Calculations on the reaction [C6H15O3Si]* + Hf(NMe2)4 → NMe2* + [C6H15O3Si]Hf(NMe2)3* (Hf(NMe2)4 = tetrakis(dimethylamido)hafnium) at a full inhibitor layer of trimethoxy(propyl)silane (bound by Si(nPr)(OMe)3 → SiC6H15O3* + ½ H2; 1.9 per nm²) on clean ruthenium (0001) surface (1.57 nm² cell) with r²SCAN+rVV10 (remark: an unconfirmed saddle) yield a Bader charge of the reacting Ru atom at the transition state of 0.14 e, a Bader charge of the reacting O atom at the transition state of -1.43 e, a Bader charge of the reacting Hf atom at the transition state of 2.46 e and a Bader charge of the reacting N atom at the transition state of -1.09 e.